Computed values

| compound | symmetry | theory | result |
|---|---|---|---|
| ZnSnAsP | I2_12_12_1, No. 24 | r2SCAN+rVV10 | crystal density 5.10 g/cc; formation energy with respect to competing phases 5 meV/atom; atomisation energy per atom 3.19 eV/atom |
| Cu5Ag2 | I4/mmm | r²SCAN | crystal density 9.63 g/cc; formation energy with respect to competing phases 59 meV/atom; atomisation energy per atom 3.54 eV/atom; DOS(E_F) 0.28 per eV per atom |
| Sc7C2Cl10 | C2/m | r²SCAN | crystal density 2.97 g/cc; formation energy with respect to competing phases 4 meV/atom; atomisation energy per atom 5.03 eV/atom; DOS(E_F) 0.23 per eV per atom |
| Ta4Co2N | Fd-3m, No. 227 | r²SCAN | crystal density 14.77 g/cc; formation energy with respect to competing phases -32 meV/atom; atomisation energy per atom 7.13 eV/atom; DOS(E_F) 0.49 per eV per atom |